DFT results

At the r²SCAN level, a Sn-on-In substitution in InN3ScY (#59) (1-in-8 replacement) shows a substitution energy of 1.29 eV.